{"compound": "GaInS3", "space_group": "No. 12", "system": "biaxially strained by -2% in the (100) plane", "method": "DFT (PBE)", "remark": "doubtful", "directional harmonic mean hole mass ⟨1/mh*⟩⁻¹ [m₀]": 1.046}